DFT results

## clean Si(001)-2×1, with its top layer of P, neutral Bi atom on Si's site, 2.36 nm² cell
r²SCAN+rVV10 results
mean Bi–host bond length with Bi one atomic layer below the topmost layer: 2.76 angstrom
average Bi bond length to host neighbours, layer 3 (between dimer rows): 2.70 angstrom
mean Bi–host bond length in the fourth atomic layer (between the dimer rows): 2.70 angstrom
mean nearest-neighbour Bi–host distance in the fourth atomic layer, below a dimer row: 2.58 angstrom
average bond length between a Bi atom in the sixth atomic layer and its host neighbors: 2.64 angstrom
average Bi–host bond length, ninth atomic layer: 2.63 angstrom